Calculated properties

With PBEsol, we obtain for Ti<sub>3</sub>V<sub>2</sub>CrC<sub>6</sub> in C2/m, monoclinic a lattice constant a of 15.34 Å, a lattice constant b of 2.954 Å and a lattice constant c of 5.142 Å.

With PET-OMat-S (machine-learned potential), we obtain for FeCo<sub>2</sub>PdB<sub>4</sub> in P-1, triclinic a formation energy of -0.20 eV per atom.

With r2SCAN, we obtain for Si substituting for In in Sc4InC2S in P-6m2 (1 in 4) a density of states within about 0.4 eV of the Fermi level of 0.266 states/eV per atom.

With MACE-MPA-0 (machine-learned potential), we obtain for a Pd<sub>3</sub>CuZn(001) slab in Cmcm, orthorhombic (4.0 Å thick) a surface energy of 1.32 J/m².